DFT results

r²SCAN predicts that Al-substituting Ni at the [001] symmetric tilt Σ5 (310) grain boundary in CsCl-type NiAl (Al site at 1.9 Å from the GB plane, 1 antisite/0.78 nm²) (remark: not checked against measurements) has an energy change on moving the solute from a substitutional site in bulk NiAl to the segregation site of 0.11 eV.